MgGaAlSe2S2 [C2, monoclinic] was studied in PBEsol, where its formation enthalpy equals -1.0 eV per atom.
SrCa2PSb [P4mm, tetragonal] was studied in r2SCAN, where its G_VRH equals 16.60 GPa, its isotropic Young's modulus in the Voigt–Reuss–Hill (VRH) scheme equals 41.92 GPa, its C11 equals 78.24 GPa, its C12 equals 9.66 GPa, its C13 equals 19.03 GPa and its C33 equals 31.35 GPa.
A neutral Nb vacancy in TaNbN2 [P-3m1] (36-atom cell, from the pure elements) was studied in vdW-DF3-opt1 (remark: doubtful: it includes the strain energy of another functional's geometry), where its defect formation enthalpy ΔHf equals 3.2 eV.
Vanadium on the hafnium site (9-fold site) in Hf2MoPtSi2 [Pmn21, orthorhombic] (site fraction 1/8) was studied in r2SCAN, where its ΔV_atom/V_atom equals -1.396 %.
The (11-20) surface of LuScO2 [R-3m] (8.6 Å film) was studied in HSE06, where its computed energy band gap equals 0.0 eV.
The neutral point defect V_Te (5-fold site) in Sn2GeTe4 [P-1, triclinic] (35 atoms per supercell) was studied in PBEsol, where its electronic density of states near the Fermi level (within about 0.4 eV) equals 0.388 states/eV per atom.
Within vdW-DF2, the point defect Y_La in La2Pd4ZnAl3 [C222, orthorhombic] (site fraction 1/8) is found to have an electronic density of states near the Fermi level (within about 0.4 eV) of 0.690 states/eV per atom.
RhSn4(001) surface [I41/acd, tetragonal] (slab thickness = 17.4 Å) was studied in PBEsol, where its surface energy γ equals 0.6 J m⁻².
The neutral point defect Bi_i in Y4Bi3 [I-43d, cubic] (28 atoms per supercell) was studied in PBEsol, where its electronic density of states near the Fermi level (within about 0.4 eV) equals 0.795 states/eV per atom.
Within HSE06, the (100) surface of TiTaSb [I4/mmm] (8.0 Å film) is found to have a computed energy band gap of 0.0 eV.
In the lab, OsP4 (P21/c) shows a density of 6.78 g/cm³ (r (CdP4 type), 298 K, X-ray density). Within HSE06, alpha-osmium tetraphosphide is found to have an a-axis lattice constant of 4.680 Å, a unit-cell parameter b of 4.668 Å, a c of 7.104 Å, a mass per unit volume of 6.814 g/cm^3, an average nearest-neighbor distance of 2.207 Å and a β angle of the conventional unit cell of 99.45 deg.
Within HSEsol, the point defect Ni_Pd in TiPdTe4 [P-3m1, trigonal] (site fraction 1/4) is found to have an electronic density of states near the Fermi level (within about 0.4 eV) of 0.450 states/eV per atom.
CoNi2 [C2/c] was studied in MACE-MPA-0 (machine-learned potential) (remark: without LO-TO splitting), where its highest-frequency Γ mode without LO–TO splitting equals 272 1/cm.
Within PBEsol, S substituting for Br (3-fold site) in Cs3Li2Br5 [Cm] (1 in 15) is found to have a ΔE_sub of 2.8 eV.
The neutral point defect Nb_Mo (next to 8 W) in Nb2W4Mo3 [P-3m1, trigonal] (pure-element reservoirs, 36-atom supercell) was studied in r2SCAN, where its defect formation enthalpy ΔHf equals -0.1 eV.
Within r2SCAN, AgCu9(100) surface [C2/m, monoclinic] (slab thickness = 12.1 Å) is found to have a surface energy γ of 1.8 J m⁻².